Computed values

compound  symmetry  system  method  remark  result
nitrided SiO2/4H-SiC (polar faces)  -  O vacancy (charge 0; 1.5 Å into the amorphous SiO2 from the interface at the C face (000-1) of 4H-SiC; nearest its centre are Si at 1.4 Å, Si at 1.5 Å and O at 2.4 Å) in a stack  PBEsol on HSE06 geometries  atoms' shifts narrowly missed their lab check; one small model of the interface  change in initial-state Si 2p binding energy caused by the defect at one atom 3.9 Å from its centre 0.05 eV; change in initial-state Si 2p binding energy caused by the defect at one atom 4.0 Å from its centre 0.05 eV; change in initial-state N 1s binding energy caused by the defect at one atom 4.0 Å from its centre 0.00 eV
In-Ga-Zn oxide (amorphous, 1:2:1 metal atomic ratio)  -  Ga atom (bonded to 4 O at 1.82 to 1.85 Å), quenched sample no. 7, free of defects  r2SCAN with semicore states  such values missed their lab check; a learned potential made the glass  ⁷¹Ga quadrupolar coupling constant C_Q -12.3 MHz
gaseous Sb(SiMe3)Cl2  -  name: dichloro(trimethylsilyl)antimony  ωB97M-V//ωB97X-D3(BJ)  not checked against measurements  VIE 8.55 eV; IE_ad 8.04 eV; EA (vertical) 0.27 eV; adiabatic electron affinity 1.78 eV; VDE (anion) 3.51 eV
clean Ge(100)-p(2×2) with buckled dimers  -  one impact of a neutral 50 eV Ar atom, 0° off normal, aimed 0.1 Å from the uppermost Ge, initial line of flight 0.10 Å from top Ge and 1.87 Å from Ge at depth 1.6 Å, T_sub = 0 K, at the time step with the largest force on the projectile  r2SCAN molecular dynamics  one trajectory, not a mean  net force on the projectile 124.9 eV/Å; nearest-neighbour projectile–Ge separation d_NN 1.31 Å; kinetic energy of the projectile 3.73 eV
As2Se3 glass  -  one CO2 molecule, energetically preferred site in one glass model, centered 2.81 Å from the nearest atom of the unperturbed network, closest approach O–As at 3.11 Å, guest at rest  r2SCAN+rVV10  a learned potential made the glass  7th highest harmonic frequency of the guest (host atoms fixed) 110 1/cm; 8th highest harmonic frequency of the guest (host atoms fixed) 90 1/cm; 9th highest harmonic frequency of the guest (host atoms fixed) 70 1/cm
Ta4N5  I4/m  Mo on Ta's site  PBEsol on r2SCAN geometries  not checked against measurements  solution energy of Mo relative to bulk Mo and bulk Ta 1.77 eV
hydroxylated bixbyite Y2O3(111), with 3.1 bridging OH per nm²  -  O atom (in CH3O3S; bonded to S, and to Y of the surface; one of 3 alike) of the adsorbed product of the step OH* + MeSO3H → O3SMe* + H2O, coverage 0.52 per nm²  HSE06 ΔSCF on r2SCAN+rVV10 geometries  not checked against measurements; the product may have lower forms  core-level shift (CLS) of O 1s with respect to O bound to S in the free methanesulfonic acid molecule -1.69 eV
clean (10-10) surface of InN  -  reaction N2H4(g) → NH2* + NH2* (dissociative adsorption; NH2 goes to the N atom and NH2 to the In atom) at two top atoms that face each other across a trough (bare In and bare N), surface cell area 1.61 nm²  r2SCAN+rVV10  -  difference in zero-point energy between the transition state and the adsorbed state -0.13 eV; ΔZPE of the transition state relative to the separated reactants -0.07 eV; change in zero-point energy on adsorption, before reaction 0.06 eV; change in the product's energy relative to the separated reactants on including ZPE 0.01 eV
gas-phase ion-pair formation e⁻ + Mg(NMe2)(OH) → Mg(OH)⁻ + NMe2⁺ (rearranged) + e⁻  -  -  B2GP-PLYP-D3(BJ)//ωB97X-D3(BJ)  not checked against measurements  thermochemical onset at 0 K 7.52 eV
Si–Ge bond cleavage in SiH(OH)2-GeH3 (a cluster model of SiGe) by HF together with H3O⁺ in aqueous solution  -  3 more waters included explicitly, 1 mol dm⁻³ etchant with its components already associated, proceeds associatively  ωB97M-V/SMD//B3LYP-D4  this method missed its lab check  relative electronic energy of the pre-reactive complex (separated reactants set to zero) -36.8 kJ/mol; electronic energy of the first transition structure (Si–F formation accompanied by H transfer) measured from the reactants at infinite separation -4.3 kJ/mol; electronic energy of the first intermediate (adduct) relative to the separated reactants -22.0 kJ/mol; electronic energy of TS2 (Si-Ge bond cleavage) relative to the separated reactants 8.0 kJ/mol; electronic energy ΔE of intermediate 2 (after bond scission, with a new group bound to the centre) referenced to the free reactants -8.7 kJ/mol; relative electronic energy of TS3 (transfer of 2 H, separated reactants = 0) -4.1 kJ/mol
alpha-Al2O3  -  point defect Pt_Al, charge -2, spin 1/2, about C1 symmetry, nucleus: O with 4 Al at 1.86 to 2.01 Å, 2.9 Å from the atom with the most spin  DD-PBE0 on HSE06 geometries  this charge is never the stable one  ¹⁷O A_iso -19.0 MHz; ¹⁷O anisotropic hfi parameter (A∥ − a)/2 -3.42 MHz; ¹⁷O NQCC 2.38 MHz; atomic spin population (Voronoi partitioning) 0.029 electrons
Ta(NH)I4_ads → Ta(HI)NI3_ads on TaN(10-11) (ε phase, N surface termination)  -  -  rev-vdW-DF2  this method puts whole depositions too far uphill  reaction energy for separately adsorbed reactants and products 1.29 eV
W-site Bi in amorphous W4N  -  site average  PBEsol on r2SCAN geometries  not checked against measurements; a learned potential made the glass  site-substitution energy against elemental bulk Bi and W 2.46 eV
interstitial Fe in organosilicate glass (SiCOH) with a CH3/Si ratio of 2/3  -  Fermi level in the centre of the gap  DD-PBE0 on r2SCAN geometries  not checked against measurements; the glass is a bond-switching model; a higher charge may be more stable  thermodynamically stable charge state 2 e
zinc-blende AlAs  F-43m  Be on Al's site next to interstitial H, charge 0, C3v symmetry  r2SCAN  -  H–As bond length at the defect (64-site supercell, single k-point) 1.526 Å; Be–H bond length at the defect (64-site supercell, single k-point) 1.783 Å; total magnetic moment (spin contribution) 0 μ_B
polar orthorhombic ZrO2 (space group Pca2_1) with 6.25% of the cations replaced by Y and 3.12% of the anions replaced by Cl  -  0 GPa, Zr30Y2O62Cl2 quasirandom supercell, single configuration  LDA  not checked against measurements  average high-frequency dielectric constant ε_∞ 5.50
WS2  P63/mmc  2H polytype, in tension along [2-1-10], other stresses relaxed  optB88-vdW  not checked against measurements; the structure may change to another form before the highest stress  engineering tensile strain at peak stress 22.5 %
hydroxylated wurtzite ZnO(10-10) bearing terminal OH, bridging OH and H2O at 3.0, 3.0 and 3.0 per nm² respectively  -  N atom (in C6H18N3Sn; bonded to 2 C and Sn; one of 2 alike) of the adsorbed product of the step O-H* + Sn(NMe2)4 → O-Sn(NMe2)3* + HNMe2, surface concentration Γ = 0.75 nm⁻²  HSE06 ΔSCF on r2SCAN+rVV10 geometries  not checked against measurements; the product may have lower forms  N 1s XPS peak shift in binding energy, referenced to the N site bonded to 2 C and Sn in the gas-phase TDMASn precursor -1.08 eV
beta-Si3N4  -  V_N-O_N complex, first N site 3-coordinate by Si, mean 1.73 Å, second N site 3-coordinate by Si, mean 1.74 Å, spin-only moments 0 μB (charge +2) and 1 μB (charge +1), charge +2 in a higher-lying local minimum  HISS  one charge is never the lowest (negative U); the pair isn't bound at some charges; such barriers missed their lab check, and real ones can be far lower  electron capture barrier from Marcus theory (initial charge state +2) 0.90 eV; classical activation energy for hole capture at charge +1, from the CC diagram 0.20 eV; hole capture barrier from Marcus theory (initial charge state +1) 0.04 eV
wurtzite AlN  P6_3mc, no. 186  V_N-Be_Al complex, charge +1, spin 1/2, about Cs symmetry, nucleus: Al with 4 N at 1.88 to 1.91 Å, 3.11 Å from the atom with the most spin  PBEsol on HSE06 geometries  the isotropic part lacks core polarization  a_iso(²⁷Al) 8.08 MHz; b(²⁷Al) = (A_∥ − A_iso)/2 0.42 MHz
splitting of the silicon model compound SiHF2-SiH3 at the Si-Si bond by the NH2O⁻ anion in water  -  3 additional explicit water molecules, 1 M etchant, associative mechanism  r2SCAN-D4/SMD//B3LYP-D4  this method missed its lab check; the change with temperature is unreliable  log10 of the pseudo-first-order Eyring rate constant per bond in s⁻¹ at 80 °C and 1 mol/L etchant 5.7
reaction Rh(CH2CHCHCH2)(Cp)* → Rh(CH2CHCHCH2)* + (Cp)* on Rh(111) precovered with 12.7 H per nm²  -  1.57 nm² surface supercell  harmonic transition-state theory on RPBE//rev-vdW-DF2  may be too fast, as any rise to the separated fragments isn't counted  log10(reaction probability per collision from the gas) at 300 °C, site blocking by the layer ignored -9.6
shorted capacitor of tetragonal (P4mm) PbZr0.5Ti0.5O3 (001) between Ru(0001) electrodes  -  11 cation planes thick, ending in PbO, ordered alloy, hcp Ru strained to fit the film, single domain  RPBE on r2SCAN+rVV10 geometries  the same calculation in r2SCAN+rVV10 missed its lab check; an interface reacted; includes any change in the interface's bonding  n-type SBH difference between polarization states (away from minus toward the electrode) -0.58 eV
the reaction ScCp2Cl* → ScCpCl* + (Cp)* on Al/Sc-terminated Al3Sc(111) precovered with 10.3 H per nm²  -  2.03 nm² cell  rev-vdW-DF2  this method missed its lab check on clean surfaces' barriers; any barrier to entering the layer is left out; DFT didn't follow the whole path  apparent activation energy relative to the gas-phase reactant -0.13 eV